According to r²SCAN+SOC, niobium replacing titanium (6-fold site) in PdTi5Sb2 (C2/c) (1 out of 20) has a N(E) within ~0.4 eV of EF of 1.074 states/eV per atom.
According to HSE, Ta substituting for Y (13-fold site) in Y4Ir3Au (P4/mmm) (6.25% Ta) has a N(E) within ~0.4 eV of EF of 0.432 states/eV per atom.